Computed values

formula; case; functional; Wiberg bond order from Cr to ammonia; lowest Wiberg bond order from Cr to water; highest Wiberg bond order from Cr to water
aqueous [Cr(NH3)2(H2O)4]³⁺; octahedral, quartet; ωB97M-V/SMD//B3LYP-D4 with no outer waters; 0.44; 0.31; 0.35